DFT results

[transition-state theory on optB88-vdW//r2SCAN+rVV10] clean TiN(100) surface, reaction [CH3O3S]* + Mo(CO)6 → [CH3O3S]Mo(CO)5* + CO at a full inhibitor layer of methanesulfonic acid (bound by MeSO3H → CH3SO3* + ½ H2; 5.6 per nm²), 1.78 nm² cell, gas at 10 Pa (remark: not checked against measurements; with estimated vibrations): Arrhenius activation energy of the reaction from the adsorbed state (250 °C) = 1.36 eV, log10 of the rate constant of the reaction from the adsorbed state in s⁻¹ (250 °C) = -2.5, log10 of the reverse rate constant in s⁻¹ (250 °C) = 9.5, log10 of the reaction probability per collision (250 °C) = -15.5
[optB88-vdW//r2SCAN+rVV10] Mo native oxide, modeled as a-MoO3 with 4.1 OH/nm², reaction Ru(tmm)(CO)3 → Ru(tmm)(CO)2* + CO (Ru(tmm)(CO)3 = tricarbonyl(trimethylenemethane)ruthenium) at a full inhibitor layer of bis(dimethylamino)dimethylsilane (bound by SiMe2(NMe2)2 + H* → SiC4H12N* + C2H7N; 2.0 per nm²), less one molecule per cell,, 1.46 nm² cell (remark: not checked against measurements; an unconfirmed saddle; one patch of a glass that a learned potential made): transition-state energy (relative to the separated reactants) = 0.71 eV, activation barrier (from the adsorbed state) = 1.86 eV, shift of the transition-state energy by the inhibitor (inhibited less uninhibited surface, each at its best site) = 0.22 eV